Simulation summary

Crystal	Space group	System	Method	Result
H4PbNCl3	R3	+1.12% shear strain between [1-100] and [0001]	r²SCAN	mean NN distance 1.639 angstrom; shortest Cl–neighbor distance in the first coordination shell 2.257 angstrom; longest Cl–neighbour distance in the first coordination sphere 2.262 angstrom
MnTe	Cmc21	+2.4% biaxial strain in the (100) plane, other dimensions held	GGA-PBEsol	mean NN distance 2.694 angstrom; shortest Te–neighbor distance in the first coordination shell 2.694 angstrom; longest Te–neighbour distance in the first coordination sphere 2.711 angstrom
ZrTaFe2	P4/mmm	on the lattice of ZrTaRu2	r²SCAN	mean NN distance 2.734 angstrom; mean Fe-site bond distance (CN = 14) 2.966 angstrom
sphalerite zinc telluride	-	strained +3% in shear between [110] and [001]	r²SCAN	mean NN distance 2.635 angstrom; shortest Zn–neighbor distance in the first coordination shell 2.635 angstrom; longest Zn–neighbour distance in the first coordination sphere 2.661 angstrom
BSiSbN<sub>4</sub>	R3, #146	fixed BSiPN<sub>4</sub> cell	HSE06	mean NN distance 1.455 angstrom; mean Sb-site bond distance (CN = 4) 1.830 angstrom
LaRh3Al2	P6/mmm	on the lattice of LaAg3Al2	r²SCAN	mean NN distance 2.799 angstrom; mean Rh-site bond distance (CN = 8) 2.783 angstrom
Ni3In2Se2	R-3m	-2.25% biaxial strain in the (11-20) plane, other dimensions held	r²SCAN	mean NN distance 2.384 angstrom; shortest Ni–neighbor distance in the first coordination shell 2.249 angstrom; longest Ni–neighbour distance in the first coordination sphere 2.256 angstrom
L12 Pt<sub>3</sub>In	-	+1.6% (111) biaxial strain, out-of-plane dimension fixed	r²SCAN	mean NN distance 2.854 angstrom; shortest In–neighbor distance in the first coordination shell 2.854 angstrom; longest In–neighbour distance in the first coordination sphere 2.884 angstrom
ScNbRu<sub>4</sub>	F-43m, #216	fixed ScNbCo<sub>4</sub> cell	r²SCAN	mean NN distance 2.508 angstrom; mean Ru-site bond distance (CN = 6) 2.375 angstrom
A15 V<sub>3</sub>Ir	Pm-3n, #223	strained +0.75% in shear between [001] and [110]	r²SCAN	mean NN distance 2.447 angstrom; shortest Ir–neighbor distance in the first coordination shell 2.653 angstrom; longest Ir–neighbour distance in the first coordination sphere 2.664 angstrom
MnAl2Te4	I-42m	+1.12% shear strain between [001] and [110]	HSE06	mean NN distance 2.656 angstrom; shortest Te–neighbor distance in the first coordination shell 2.640 angstrom; longest Te–neighbour distance in the first coordination sphere 2.760 angstrom
CaLaLiS3	C2/m	on the lattice of CaYLiS3	r²SCAN	mean NN distance 2.627 angstrom; mean La-site bond distance (CN = 6) 2.800 angstrom
Cd4 S1 Se1 Te2	No. 111	+4.5% shear strain between [001] and [100]	HSE06	mean NN distance 2.658 angstrom; shortest Se–neighbor distance in the first coordination shell 2.686 angstrom; longest Se–neighbour distance in the first coordination sphere 2.691 angstrom
InAlSTe	Pm	+1% biaxial strain in the (001) plane, other dimensions held	GGA-PBEsol	mean NN distance 2.549 angstrom; shortest Al–neighbor distance in the first coordination shell 2.304 angstrom; longest Al–neighbour distance in the first coordination sphere 2.717 angstrom
WPtHg	P4/nmm, #129	fixed WPtAg cell	GGA-PBEsol	mean NN distance 2.702 angstrom; mean Hg-site bond distance (CN = 12) 2.894 angstrom
Sr<sub>2</sub>Mn<sub>2</sub>OTe<sub>2</sub>F<sub>2</sub>	I4/mmm, #139	uniaxial strain ∥ [110]: -1.5%, transverse dimensions constant	HSE06	mean NN distance 2.472 angstrom; shortest O–neighbor distance in the first coordination shell 2.099 angstrom; longest O–neighbour distance in the first coordination sphere 2.099 angstrom